formula	space group	system	method	remark	result
cubic BAs	F-43m	Bi on B's site, in its lowest form at each charge	HSE06	not checked against measurements	isotropic principal value of the elastic dipole (positive if it expands the crystal) (charge +1, Fermi level at the valence band top) 25.9 eV
zinc-blende gallium phosphide	F-43m	Hf at the Ga position, energetically preferred configuration in each charge state	HSE06	not checked against measurements	isotropic principal value of the elastic dipole (positive if it expands the crystal) (charge -1, Fermi level at the valence band top) 5.9 eV
cubic cadmium telluride	-	Ge at the Cd position, energetically preferred configuration in each charge state	DD-r2SCAN	not checked against measurements	isotropic principal value of the elastic dipole (positive if it expands the crystal) (charge 0) 1.8 eV
Co	Fm-3m	Re on Co's site	RPBE	this method missed its lab check	isotropic principal value of the elastic dipole (positive if it expands the crystal) 4.7 eV
diamond-cubic Ge	Fd-3m	Os on Ge's site, in its lowest form at each charge	HSEsol	-	isotropic principal value of the elastic dipole (positive if it expands the crystal) (charge 0) -1.7 eV